Computed values

[r2SCAN+rVV10] tin arsenide SnAs2 (Pa-3): net spin moment = 0.00 Bohr magnetons per atom
[r2SCAN+rVV10] ordered In0.5Al0.5N (P1): volume per atom = 12.7 A^3/atom
[r²SCAN] copper tantalum oxide CuTa2O6 (P1) (remark: the magnetic order is undecided): largest site-resolved magnetic moment = 0.66 Bohr magnetons, saturation magnetization = 0.11 T, energetic preference for ferromagnetism over the lowest-lying alternative ordering = -3 meV per magnetic atom
[r²SCAN] Ba3O5 (I4mm): shear elastic modulus = 34 GPa, modulus of elasticity = 87 GPa
[r2SCAN, against HSE06's band edges] zinc gallium sulfide Zn2Ga2S5 (P1), Zn-on-Ga antisite: acceptor CTL w.r.t. VBM = 0.65 eV, distance of the deepest charge transition level from the closer band edge = 0.65 eV
[r2SCAN+U] VBO4 (I-4): formation energy from the elements = -2.42 eV atom⁻¹
[r2SCAN+rVV10] calcium lead oxide CaPb2O3 (Pnma): bulk modulus = 30 GPa
[r²SCAN] Zr7C6O2 (P-3m1): net spin moment = 0.00 Bohr magnetons per atom
[rev-vdW-DF2] niobium palladium selenide Nb2PdSe6 (Cmc21): net spin moment = 0.00 Bohr magnetons per atom
[r²SCAN] Mg-Rh-Sn compound MgRh2Sn2 (P-3m1): shear elastic modulus = 54 GPa, modulus of elasticity = 142 GPa
[r²SCAN] calcium magnesium telluride Ca3MgTe4 (I4/mmm): shear elastic modulus = 27 GPa, modulus of elasticity = 67 GPa
[r2SCAN+rVV10] beryllium zirconium tantalum bromide BeZr4Ta2Br12 (P-1), (101)-oriented surface: surface energy σ = 0.24 J/m^2
[r²SCAN] γ′-V2O5: shear elastic modulus = 21 GPa, modulus of elasticity = 52 GPa
[r²SCAN] ordered Zr0.2Ti0.8N (R-3m): volume per atom = 10.0 A^3/atom
[r²SCAN] ZrCoZn2 (I4/mmm): formation energy from the elements = -0.14 eV atom⁻¹
[r²SCAN] Zr-W-Zn compound ZrW3Zn (P4/nmm): mass density = 13.93 g/cm³, signed distance to the hull of all other phases (positive above) = 63 meV atom⁻¹, energy of cohesion = 6.30 eV atom⁻¹, Fermi-level density of states = 0.40 per eV per atom
[r2SCAN+rVV10] ZrTiTe4 (P2/m): bulk modulus = 29 GPa
[r2SCAN+rVV10] tungsten rhenium osmium arsenide WRe16OsAs42 (Cm): formation energy from the elements = -0.11 eV atom⁻¹
[r²SCAN] NiAs-type BiPt (20-21): WF = 4.43 eV
[r²SCAN] yttrium titanium silicide YTiSi (P4/nmm): largest site-resolved magnetic moment = 0.70 Bohr magnetons, saturation magnetization = 0.09 T, absolute spin polarisation at the Fermi level = 31 %, energetic preference for ferromagnetism over the lowest-lying alternative ordering = 38 meV per magnetic atom
[r²SCAN] barium silver tantalum oxide Ba2AgTaO5 (P4/mmm): formation energy from the elements = -2.69 eV atom⁻¹
[r²SCAN] Mo8AuRb8Sb7O48 (100) (C2): surface energy σ = 1.00 J/m^2
[r2SCAN+D4] MoNbSb3Se2S2 (P-1): net spin moment = 0.00 Bohr magnetons per atom
[r2SCAN+rVV10] barium arsenide Ba2As (R-3m) (remark: the magnetic order is undecided): largest site-resolved magnetic moment = 0.05 Bohr magnetons, saturation magnetization = 0.07 T, absolute spin polarisation at the Fermi level = 45 %